SZr in #129 | HSE03 | calculated band gap: 0.0 eV; vs measured: SZr (NaCl type, Fm-3m): band gap = 0 eV (a metal, no gap)
CuIrTi4, (110)-oriented slab, thickness ~8 Å, Au replacing the outermost Cu atoms | HSE | calculated band gap: 0.0 eV
AlAs3B3N in #38 | MGGAC | calculated band gap: 0.6 eV
S2Sc3Se(001) in #71, film 22.2 angstroms in thickness | r2SCAN+SOC | calculated band gap: 0.0 eV
HgZn4Te5 in R3m, (11-20) surface, 4.4 Å film | r²SCAN | calculated band gap: 2.3 eV
Hf2MgO5 in #63 | r2SCAN-L | calculated band gap: 5.2 eV
AgHg2InS2Se2 in #42 | SCAN0 | calculated band gap: 1.3 eV
AlN(110) in #136, film 16.8 angstroms in thickness | HSE12s | calculated band gap: 3.7 eV; vs measured: bulk AlN (adamantine, P63mc): band gap = 6.2 eV (300 K)
CdCl2OPb(010) in #14, film 12.0 angstroms in thickness | HSEsol | calculated band gap: 4.5 eV
Al2In4Sr3(010) in #12, film 9.7 angstroms in thickness | HISS | calculated band gap: 0.0 eV
Hf8Si(100) in #139, film 18.6 angstroms in thickness | DFT-LDA | calculated band gap: 0.0 eV
C3NTi3V in #8 | HSE | calculated band gap: 0.0 eV
Ba2PdPt, (100)-oriented slab, thickness ≈ 11 Å, indices referred to the ordered cell | HSE | calculated band gap: 0.0 eV
CuLaMgP2(11-20) in #156, film 6.2 angstroms in thickness | GW (G0W0 from r2SCAN) | calculated band gap: 1.3 eV
Pb6STe5 in #12 | r2SCANh | calculated band gap: 1.3 eV
Sc4Pd2Ag in R-3m, (0001) surface, 22.2 Å film | HSE | calculated band gap: 0.0 eV